DFT results

When a (21-30)-oriented surface of hexagonal Re3Pd (space group P6_3/mmc) is calculated with DFT (r2SCAN), the surface energy is 2.97 J/m².

We ran DFT (r2SCAN) on the (10-13) surface of MnBe2 (space group P63/mmc) and found that its surface energy is 2.73 J/m².

When a (201)-oriented surface of tetragonal Ho2Ge2O7 (space group P4_12_12) is calculated with DFT (r2SCAN) (remark: perhaps lowered by a distortion), the surface energy is 1.44 J/m².

When a (10-12)-oriented surface of hexagonal InHf3N2 (space group P6_3/mmc) is calculated with DFT (LDA), the surface energy is 1.95 J/m².

When a (110)-oriented surface of tetragonal Hf2TiO6 (space group P4_2/mnm) is calculated with DFT (r2SCAN), the surface energy is 0.94 J/m².

When a (21-31)-oriented surface of hexagonal Er2Ni12Ge7 (space group P-6) (spin-restricted) is calculated with DFT (r2SCAN), the surface energy is 1.64 J/m².

When a (110)-oriented surface of tetragonal Ta3Cu2 (space group I4/mmm) is calculated with r2SCAN+rVV10, the surface energy is 2.66 J/m².

We ran DFT (r2SCAN) on the (201) surface of Ti8ON3 (space group C2/m) and found that its surface energy is 1.89 J/m².

When a (10-17)-oriented surface of rhombohedral NaInSe2 (space group R-3m) is calculated with r2SCAN+rVV10, the surface energy is 0.47 J/m².

We ran DFT (LDA) on a (10-11)-oriented surface of trigonal Ti3NbAl2C2 (space group P3m1) and found that its surface energy is 2.58 J/m².

We ran DFT (r2SCAN) on a (011)-oriented surface of orthorhombic Y3Ir3Al (space group Cmcm) and found that its surface energy is 1.45 J/m².

When the (131) surface of Y2SnSb (space group Cmcm) is calculated with r2SCAN+rVV10, the surface energy is 1.04 J/m².

We ran DFT (r2SCAN) on a (021)-oriented surface of monoclinic ZrCrMn (space group Pm) and found that its surface energy is 2.07 J/m².

We ran DFT (r2SCAN) on the (10-10) surface of Ba2InRuO6 (space group P-3m1) and found that its surface energy is 1.11 J/m².

We ran DFT (r2SCAN) on a (331)-oriented surface of zinc-blende MgO (remark: may be polar) and found that its surface energy is 2.05 J/m². Experimentally, MgO (phase not stated) has a surface energy of 1.2 J/m² (single crystal, 77 K, approximate mean effective surface energy to initiate cleavage, pre-cracked and tested at -196 C, double-cantilever beam cleavage).

When a (102)-oriented surface of anatase-type ZrO2 is calculated with DFT (r2SCAN), the surface energy is 1.22 J/m². Experiment gives ZrO2 (amorphous) a mean surface energy of 0.7 J/m² (surface enthalpy, derived from calorimetric data).

We ran DFT (r2SCAN) on a (150)-oriented surface of orthorhombic Ta3WRu (space group Cmcm) and found that its surface energy is 3.30 J/m².

When a (11-20)-oriented surface of rhombohedral Zn5TeSe4 (space group R3m) is calculated with DFT (r2SCAN), the surface energy is 0.36 J/m².

We ran DFT (r2SCAN) on a (201)-oriented surface of tetragonal Ni3Cu4Zn (space group P4/mmm) (spin-restricted) and found that its surface energy is 1.75 J/m².

We ran DFT (r2SCAN) on a (312)-oriented surface of cubic Nb6InAl (space group Pm-3) and found that its surface energy is 2.15 J/m².

We ran r2SCAN+rVV10 on a (102)-oriented surface of orthorhombic ScSbTe3 (space group Pnma) (remark: may be polar) and found that its surface energy is 0.31 J/m².

When a (102)-oriented surface of tetragonal CuCd2GaTe4 (space group I-4) is calculated with r2SCAN+rVV10, the surface energy is 0.43 J/m².

When a (110)-oriented surface of orthorhombic La4Ge3Sb (space group Cmmm) is calculated with DFT (r2SCAN) (remark: perhaps lowered by a distortion), the surface energy is 0.54 J/m².

We ran r2SCAN+rVV10 on a (211)-oriented surface of tetragonal MgIn2S4 (space group P4_122) and found that its surface energy is 0.71 J/m².

We ran DFT (r2SCAN) on the (111) surface of TcBe16Sn15As32 (space group P-4) (remark: may be polar) and found that its surface energy is 0.82 J/m².

We ran DFT (r2SCAN) on a (112)-oriented surface of tetragonal MnBe15Sn16P32 (space group P-4) (remark: may be polar) and found that its surface energy is 1.04 J/m².

We ran r2SCAN+rVV10 on a (0001)-oriented surface of rhombohedral HgIn4As4Se (space group R3m) and found that its surface energy is 0.66 J/m².

We ran DFT (r2SCAN) on a (0001)-oriented surface of rhombohedral Fe3SnSi (space group R-3m) and found that its surface energy is 1.04 J/m².

When a (01-15)-oriented surface of rhombohedral BaCO3 (space group R3m) is calculated with DFT (r2SCAN), the surface energy is 0.54 J/m².

We ran r2SCAN+rVV10 on the (213) surface of chalcopyrite ZnSnP2 (space group I-42d) (remark: may be polar) and found that its surface energy is 1.12 J/m².

When a (201)-oriented surface of orthorhombic K2UOS3 (space group Pnma) is calculated with DFT (r2SCAN) (remark: may be polar), the surface energy is 0.33 J/m².

When a (11-20)-oriented surface of hexagonal FeAs (space group P6_3/mmc) is calculated with DFT (r2SCAN) (remark: perhaps lowered by a distortion), the surface energy is 0.96 J/m².